Calculations on AuInBi in P6₃mc with PET-OMat-S (machine-learned potential) (remark: without LO-TO splitting) yield a top zone-centre optical mode of 116 cm⁻¹.
With PET-OMat-S (machine-learned potential), we obtain for Ni₂AuSn in I4/mmm (remark: without LO-TO splitting) a top zone-centre optical mode of 211 cm⁻¹.
With BEEF-vdW, we obtain for Zn₂SiO₄ (zinc silicate) in I-42m (remark: without LO-TO splitting) a top zone-centre optical mode of 865 cm⁻¹.
With DFT-PBEsol, we obtain for Fe₂Co₃Ni₂ in R3m (remark: without LO-TO splitting) a top zone-centre optical mode of 297 cm⁻¹.